YAlWO6 (P312); DFT-r2SCAN; calculated E_gap 3.49 eV
KCuCl2F (I4/mcm); DFT-r2SCAN; net magnetization 0.00 μ_B/atom
LiClO4·H2O (P1); DFT-HSE06; calculated direct gap E_g^dir 8.37 eV
Cs2NiCdH6 (Fm-3m); r²SCAN+rVV10; V/N 16.6 Å³ per atom
Fe2CoP (I-4); DFT-r2SCAN; maximum magnetic moment on an individual atom 2.73 μB; saturation magnetization 1.58 T; absolute DOS spin polarization at E_F 61 %; energy change from FM to the most stable non-FM ordering 61 meV per magnetic atom
YTl2 (Imma); DFT-r2SCAN; crystallographic density D_x 10.06 g/cc; energy above the convex hull of competing phases 110 meV atom⁻¹; atomisation energy per atom 3.03 eV/atom; electronic DOS g(E_F) 0.65 per eV per atom
alpha-titanium nitride iodide (Pmmn); r²SCAN+rVV10; crystallographic density D_x 5.02 g/cc; atomisation energy per atom 5.11 eV/atom
CsSmCdSe3 (Cmcm); DFT-PBE; crystallographic density D_x 5.18 g/cc; energy above the convex hull of competing phases -12 meV atom⁻¹ [observed: density 5.529 g/cm³ (orthorhombic, 153 K, calculated from X-ray cell)]
antifluorite beryllium carbide; DFT-r2SCAN; ε_∞ 6.57
BaTh2FeAs6 (P21/m); DFT-r2SCAN; crystallographic density D_x 7.48 g/cc; energy above the convex hull of competing phases 30 meV atom⁻¹; atomisation energy per atom 4.61 eV/atom; electronic DOS g(E_F) 0.21 per eV per atom
K2TiReO6 (Fm-3m); DFT-PBE; rigidity modulus 109 GPa; tensile modulus 269 GPa
Y2In3N5 (Cmc21); PET-MAD, harmonic (on a structure that the potential relaxed and DFT didn't); lowest Γ-point optical phonon frequency from a machine-learned potential (negative if imaginary) 90 cm^-1; ω_max(Γ) (MLIP, no LO-TO splitting) 590 cm^-1; minimum phonon frequency over cell-doubling q-points with a machine-learned interatomic potential (negative values denote imaginary frequencies) 44 cm^-1; most negative phonon frequency (MLIP, 0 if no imaginary modes) 0 cm^-1; highest phonon wavenumber calculated with a machine-learning force field 620 cm^-1; MLIP-predicted mean phonon wavenumber 318 cm^-1
EuAuSi (P-6m2); DFT-r2SCAN; rigidity modulus 29 GPa; tensile modulus 77 GPa
K2Ga2Pb (I4/mmm); DFT-r2SCAN; crystallographic density D_x 4.25 g/cc; energy above the convex hull of competing phases 95 meV atom⁻¹; atomisation energy per atom 2.23 eV/atom; electronic DOS g(E_F) 0.22 per eV per atom
CdI2-type rhodium ditelluride; optB86b-vdW; formation energy per atom -0.37 eV/atom
RbK4Cl5 (Cmmm); r²SCAN+rVV10; formation energy per atom -2.24 eV/atom
MoRuAs2 (Pmn21); DFT-r2SCAN; rigidity modulus 70 GPa; tensile modulus 185 GPa
Ti5Ge3 (P63/mcm); DFT-r2SCAN; crystallographic density D_x 5.92 g/cc; atomisation energy per atom 5.13 eV/atom; electronic DOS g(E_F) 0.551 per eV per atom
La3HgN (Imma), no spin; DFT-r2SCAN; B_0 69 GPa
Li3La3Sb4 (I-43d); r²SCAN+rVV10; crystallographic density D_x 6.12 g/cc; energy above the convex hull of competing phases 176 meV atom⁻¹; atomisation energy per atom 3.92 eV/atom
HfMnP (Pnma); DFT-r2SCAN; V/N 14.3 Å³ per atom
USiS (P4/nmm); DFT-r2SCAN (remark: the crystal is unstable); −ΔE_rxn with H2O(s) 3.82 eV per molecule
nickel carbodiimide (P63/mmc); DFT-PBE; B_0 120 GPa
PtO2 (R-3m), compare: structure; PBEsol against the same structure; PBEsol energy relative to the lower-energy structure in its trial report 41 meV atom⁻¹
Rb2MoO2S2 (C2/c); r²SCAN+rVV10; V/N 24.5 Å³ per atom
Ac2AlTiO6 (R-3); r²SCAN+U; V/N 12.3 Å³ per atom
Y2PtGe6 (Cm); DFT-r2SCAN; crystallographic density D_x 7.33 g/cc; energy above the convex hull of competing phases 84 meV atom⁻¹; atomisation energy per atom 4.71 eV/atom; electronic DOS g(E_F) 0.22 per eV per atom
MoCoP (P-62m); DFT-r2SCAN; maximum magnetic moment on an individual atom 0.23 μB; saturation magnetization 0.06 T; absolute DOS spin polarization at E_F 21 %; energy change from FM to the most stable non-FM ordering 1.7 meV per magnetic atom
LaYFe4 (F-43m); DFT-PBE; calculated E_gap 0.00 eV
NaMn3O6 (C2/m); DFT-PBE; maximum magnetic moment on an individual atom 3.17 μB; saturation magnetization 0.91 T
Ni2PtO4 (Cmmm); r²SCAN+U; net magnetization 0.00 μ_B/atom
germanium diarsenide (Pbam); r²SCAN+rVV10; V/N 24.0 Å³ per atom